Simulation summary

* Si (space group Fd-3m), Rh on Si's site at the 90° Shockley partial, Burgers vector 1/6⟨112⟩, line along ⟨110⟩, glide plane (111), core structure: glide set, with the single-period reconstruction, one defect per 15.4 Å of line: r2SCAN meta-GGA dNN(Rh), bulk, q = +1 2.33 angstrom, Lowdin charge of Rh, bulk defect in charge state +1 0.17 e
* Hf in place of one Ni atom 3.4 Å below the ferromagnetic Ni(100) surface: rev-vdW-DF2 (remark: this method missed its lab check on pure metals) ΔE for host + Hf(s) → host with Hf replacing one Ni + Ni(s, ferromagnetic) -1.27 eV, segregation energy ΔE_seg referenced to a like site 5.2 Å beneath the surface (negative values favour this site) 0.01 eV
* wurtzite AlN (space group P6_3mc, No. 186), interstitial N, net magnetization 1 μB (q = 0), 0 μB (q = -1): HSE06 + one-dimensional multiphonon theory (remark: other routes probably dominate; such values missed their lab check badly, and real capture can be far faster) direct multiphonon-emission cross section for valence-band hole capture at 300 K, q = -1 9.7e-20 cm², direct multiphonon-emission cross section for valence-band hole capture at 150 K, q = -1 1.2e-19 cm², direct multiphonon-emission cross section for valence-band hole capture at 450 K, q = -1 1.4e-19 cm², direct multiphonon rate coefficient for hole capture at T = 300 K into the defect with initial charge q = -1 9e-13 cm³/s, local Arrhenius activation energy of the cross-section for capturing a hole at charge -1, near 300 K 0.01 eV
* [Ca(NO3)(OH)(H2O)5]⁰(aq), distorted pentagonal bipyramidal, singlet, ligand bound by 1 O; ligand, in any protonation state: nitrate: ωB97M-V/SMD//B3LYP-D4 with no outer waters HOMO energy -9.973 eV, LUMO energy level (E_LUMO, potentially a diffuse state) 0.503 eV, implicit-solvent free energy of solvation -160.5 kJ/mol, dipole magnitude 9.28 D
* silicon atom replacing selenium in a free-standing 1T-SnSe2 monolayer: HSE06 hybrid DFT (remark: the same atoms are lower as another defect; such values missed their lab check) ε(+2/+1) − Ev 0.62 eV, Ec − ε(+2/+1) 0.90 eV, CTL (+2/+1) w.r.t. vacuum -5.96 eV, ε(+1/0) − Ev 0.87 eV, Ec − ε(+1/0) 0.65 eV, CTL (+1/0) w.r.t. vacuum -5.71 eV
* bare monoclinic HfO2(-111), I atom (bonded to Hf of the surface; accepting an H bond from O) of reacted HI (split into I (on Hf) and H (on O)), coverage 0.76 per nm²: HSE06 ΔSCF on r²SCAN+rVV10 geometries (remark: its lab check passed, but had no case like this; other products may be lower) BE(I 3d5/2) relative to E_vac of the surface prior to adsorption (single-line experimental calibration) 624.16 eV
* amorphous In-Zn oxide (In:Zn = 1:2), Zn atom (bonded to 4 O; 2.93 Å from the defect) at interstitial H (charge -1; as H on metal; nearest metals Zn at 1.7 Å, In at 2.0 Å, Zn at 2.7 Å, In at 2.8 Å and Zn at 2.9 Å): LAK on r²SCAN geometries (remark: such values missed their lab check; a learned potential made the glass; usually not the lowest form at this charge; includes a lasting rearrangement of the glass) ⁶⁷Zn C_Q -21.0 MHz
* W(CH3)6* → W(CH2)(CH3)5* + H* on Si-terminated tetragonal WSi2(112) with 7.2 H/nm² preadsorbed, slab area 1.24 × 10⁻¹⁴ cm² per cell: optB88-vdW//rev-vdW-DF2 (remark: the same calculation in rev-vdW-DF2 missed its lab check on clean surfaces' barriers; any barrier to entering the layer is left out; only an estimate, as no saddle converged) transition-state energy relative to the gas-phase reactant 0.00 eV
* c-C(CC)CCCHCH on RuAl(110) with mixed Al/Ru termination: rev-vdW-DF2 net charge of the adsorbed species by Bader analysis -2.22 e, work function change upon adsorption at one adsorbate per 1.01 nm² -0.37 eV, upper end of the adsorbate's harmonic vibrational spectrum 3119 1/cm
* bixbyite In2O3 (space group Ia-3), Al on In's site next to Ga on In's site, charge +1, spin 1/2, on the In site with 6 O at a mean 2.18 Å and the In site with 6 O at a mean 2.19 Å, about C1 symmetry, nucleus: O with 1 Al at 2.05 Å, 1 Ga at 2.06 Å and 2 In at 2.30 to 2.36 Å, 2.53 Å from the atom with the most spin: r²SCAN on HSE06 geometries quadrupolar coupling constant χ of oxygen-17 4.10 MHz, spin density integrated over the atom's Voronoi cell 0.135 electrons
* a-Ga-Zn-O (cation ratio Ga:Zn = 1:2), O atom (bonded to 4 Zn; 3.31 Å from the defect) at interstitial H (charge -1; as a hydroxyl; nearest metals Zn at 2.4 Å, Zn at 2.6 Å, Zn at 2.6 Å, Zn at 2.6 Å and Zn at 2.7 Å): r2SCAN meta-GGA (remark: not checked against measurements; a learned potential made the glass; metals trap two of the electrons, and in HSE06 such forms are almost never as stable as charge +1; includes a lasting rearrangement of the glass; without the cell's charged background, about 0.2 eV higher per unit of positive charge; with the core hole its sign may differ) O 1s binding energy shift in the initial-state approximation, relative to the O mean in the pristine film -0.06 eV, O 1s binding energy shift in the initial-state approximation, relative to the same atom without the defect -0.17 eV
* zinc-blende GaAs (space group F-43m), Pt on Ga's site, charge +1, spin 1, about Cs symmetry, nucleus: As with 1 Pt at 2.44 Å and 3 Ga at 2.47 to 2.48 Å, 2.44 Å from the atom with the most spin: r²SCAN on HSE06 geometries (remark: the ground state is unsure; sensitive to the k-mesh) quadrupole coupling constant e²qQ/h of ⁷⁵As 26.8 MHz, spin density integrated over the atom's Voronoi cell 0.239 electrons